We ran HSE06 on ZnVO$_{3}$ (zinc vanadium oxide) (R$\bar{3}$, no. 148) and found that its net moment is 0.2 μB per atom.
When Lu$_{2}$Pd$_{3}$ZnSi$_{4}$ (lutetium palladium zinc silicide) (P$\bar{4}$m2, no. 115) is calculated with LDA, the calculated band gap is 0.0 eV.